Calculated properties

crystal & space group & case & method & remark & result \\
\hline
abstraction W(CH3)6(g) + OH(g) → W(CH2)(CH3)5(g) + H2O(g) & - & - & transition-state theory with Eckart tunneling on ωB97M-V//ωB97X-D3(BJ) & not checked against measurements; overstated, as the saddle lies below the reactants & high-pressure-limit log₁₀(reaction efficiency per collision) at 100 °C -2.8; high-pressure-limit log₁₀(reaction efficiency per collision) at 200 °C -3.0; high-pressure-limit log₁₀(reaction efficiency per collision) at 300 °C -3.0; high-pressure-limit log₁₀(reaction efficiency per collision) at 400 °C -3.1 \\
C1 Mo1 & P-6m2 & rhenium-for-molybdenum substitution & RPBE on r²SCAN geometries & not checked against measurements & Re impurity formation energy, referenced to bulk Re and bulk Mo 0.04 eV \\
atomic H on MeCp-precovered (2.5 nm⁻²) Rh(111) & - & slab cell with a surface area of 1.57 nm² & RPBE//rev-vdW-DF2 & the same calculation in rev-vdW-DF2 missed its lab check on clean surfaces & ΔE_f (vs. H2(g)) -0.24 eV \\
the aqueous cleavage of the Si-Ge bond of Si(GeH3)(OH)2-GeH3 (a cluster model of SiGe) by water & - & 3 further explicit waters, in pure water, associative path & DLPNO-CCSD(T)/CBS//B3LYP-D4 plus ωB97M-V/SMD solvation & this method missed its lab check; ωB97M-V's barriers for Ge and SiGe are far above those from measured etch rates & log₁₀(k_TST/s⁻¹) per bond (pure H₂O, 25 °C) -1.8 \\
amorphous In-Ga-Zn-O (In:Ga:Zn = 2:1:1) & - & O atom (bonded to 3 In and 1 Zn; 2.69 Å from the defect) at interstitial H (charge -1; as a hydroxyl; nearest metals Zn at 2.6 Å, Ga at 2.7 Å, In at 2.7 Å, In at 2.7 Å and Zn at 3.1 Å) & r²SCAN & such values missed their lab check; a learned potential made the glass; it may ionize in a larger cell; metals trap two of the electrons, and in HSE06 such forms are almost never as stable as charge +1 & ¹⁷O quadrupolar coupling constant C_Q 2.12 MHz; quadrupole asymmetry parameter η 0.16 \\
Cu at the coincidence interface of Ir(111) with TiN(001) & - & one solute atom per 1.02 nm², matched at 16:11 surface cells, rotated by 4.3°, TiN strained by 3.6% and 0.3% & PBEsol & the same calculation in r2SCAN missed its lab check; an idealized interface, with no sites tried inside the TiN & Rice-Wang change in work of separation per solute atom, solute on the TiN fracture surface (negative if embrittling) 2.09 eV \\
NH2/NH-terminated β-Si3N4(0001) (6.0 NH2 nm⁻², 6.0 NH nm⁻²) & - & band of the symmetric C-H stretch of CH3 bonded to C (one mode per cell) at the reacting site after the step N-H* + Ru(EtCp)(dmpd) → N-Ru(EtCp)* + Hdmpd (dmpd = 2,4-dimethylpentadienyl), 1.5 nm² per periodic cell & r²SCAN+rVV10 & the product may have lower forms & average bond length for the stretching mode 1.094 Å; Cartesian IFC between the bonded atoms in the bond direction 29.6 eV/Å² \\
4H-SiC & P63mc & F on C's site next to interstitial F, on the quasi-cubic site of C, net spin 1 μB at charge +1 and 0 μB at charge 0 & HISS & such values missed their lab check & relaxation energy in charge state +1, from the equilibrium geometry of charge state 0 0.15 eV; dimensionless Huang–Rhys coupling constant S for the defect relaxing in charge state +1 from its charge 0 geometry 2.1; ħΩ (charge +1, +1/0 configuration coordinate) 48 meV; relaxation energy in charge state 0, from the equilibrium geometry of charge state +1 0.15 eV; dimensionless Huang–Rhys coupling constant S for the defect relaxing in charge state 0 from its charge +1 geometry 2.0; ħΩ (charge 0, +1/0 configuration coordinate) 45 meV \\
Ru72Al18O10 (amorphous) & - & generated by melt quenching & PBEsol & its elements have begun to separate, so it may depend on the cell's size; a learned potential made the glass & DOS at the Fermi level 0.82 states/(eV atom) \\
vacant Si site near the boundary between Si2N2O and a Si(001) substrate & - & 2.1 Å deep on the Si side of interface 2, 4 Si bonds at the site & TASK & one site in one model; shallow levels aren't counted & single stable charge state over the full range of E_F in the Si gap 0.00 e \\
rutile SnO2 & P42/mnm & molybdenum-for-tin substitution, charge +1, spin 1/2, about D2h symmetry, nucleus: O with 3 Sn at 2.06 to 2.07 Å, 4.97 Å from the atom with the most spin, mean of 4 alike & PBEsol on HSE06 geometries & - & Fermi contact hyperfine coupling a_iso of ¹⁷O -7.26 MHz; ¹⁷O anisotropic hfi parameter (A∥ − a)/2 -0.36 MHz; C_Q(¹⁷O) 6.54 MHz; Voronoi atomic spin population ρ 0.003 electrons \\
one H2O molecule on free-standing monolayer h-BN with a triangular 16-atom hole (ten B and six N) whose 12 rim atoms are replaced by O & - & relaxed defect with distinct sides, one designated upper & HSE06-D3(BJ) on r²SCAN+rVV10 geometries & r2SCAN+rVV10 missed its lab check on the few such cases measured & upper-side physisorption binding energy, negative if binding is favourable -0.290 eV; ΔE (in-pore well, vs. free gas) -0.29 eV \\
bare h-La2O3(0001) & - & surface O atom (bonded to H and 3 La; 0.5 Å above the adsorbate-free surface's top heavy atom) beside reacted EtSH (split into C2H5S (on La) and H (on O)), areal coverage of 0.83 per square nanometer & r²SCAN ΔSCF on r²SCAN+rVV10 geometries & its lab check passed, but had no case like this; the substrate's O line converged slowly; other products may be lower; a little less sure, as it converged slowly & O 1s binding energy shift relative to the substrate peak 2.92 eV; core-hole screening contribution to the O 1s BE shift relative to the substrate signal 1.43 eV \\
amorphous SiO2 with 4.1 OH/nm² & - & band of the antisymmetric Si-Cl stretch of Cl bonded to Si (one mode per cell) at the reacting site after the step O-H* + Si(nPr)Cl3 → O-Si(nPr)Cl2* + HCl, 1.5 nm² per periodic cell & rev-vdW-DF2 & one small patch, and a learned potential made the glass; the product may have lower forms & average bond length for the stretching mode 2.071 Å \\
GaN(10-10), with one NH2 on each top Ga and one H on each top N & - & etch step *Ga + *NH2 + HF(g) + H2O(g) → *Ga-F + H2O(g) + NH3(g) (HF turning NH2 into NH3, with H2O as the proton's relay), 0.99 nm² cell & r²SCAN+rVV10 & not checked against measurements & activation barrier from an intermediate 0.34 eV; TS energy relative to isolated reactants -1.43 eV; reverse barrier from an intermediate 0.27 eV \\
loss of one Br atom from adsorbed CH3Br to the surface, forming CH3* and Br*, on Si-terminated Mo5Si3(110) & - & - & harmonic transition-state theory on r²SCAN+rVV10//rev-vdW-DF2 & the same calculation in rev-vdW-DF2 missed its lab check on barriers & lg(k_fwd/s⁻¹) at 200 °C 11.8; lg(k_fwd/s⁻¹) at 300 °C 12.2; lg(k_fwd/s⁻¹) at 400 °C 12.5; log10 k_b (s⁻¹ per site, unit coverages) at 300 °C -4.1; log₁₀ of the surface reaction probability per collision from the gas phase at 300 °C 0.0 \\